MgNdSn (space group I4/mmm), (101)-oriented surface, outermost layer a half-occupied layer of Mg, subsurface Nd
functional: DFT (r2SCAN)
surface energy: 1.25 J/m²

Al2O12Si4 (space group P-1), (001)-oriented surface, outermost layer 2 O, subsurface O
functional: r²SCAN+rVV10
surface energy: 0.13 J/m²

NbPdSi (space group Pnma), (210)-oriented surface, outermost layer Si, subsurface Nb
functional: DFT (r2SCAN)
surface energy: 1.97 J/m²

CdMg3Se4 (space group P-43m), (210)-oriented surface, outermost layer a half-occupied layer of Mg, subsurface 2 Se
functional: r²SCAN+rVV10
surface energy: 0.80 J/m²

Ca3Ga3O14SbSi2 (space group P321), (10-10)-oriented surface, outermost layer O, subsurface Ca
functional: DFT (r2SCAN)
surface energy: 1.08 J/m²

cesium nickel fluoride (space group R-3m), (01-12)-oriented surface, outermost layer a half-occupied layer of F, subsurface Cs
functional: r²SCAN+U
surface energy: 0.45 J/m²

Ag2Ca6Sr (space group C2/m), (001)-oriented surface, outermost layer a half-occupied layer of Sr, subsurface Ca
functional: DFT (r2SCAN)
surface energy: 0.49 J/m²

hexagonal GaInO3, (10-11)-oriented surface, outermost layer a half-occupied layer of In, subsurface 2 O
functional: DFT (r2SCAN)
surface energy: 1.47 J/m²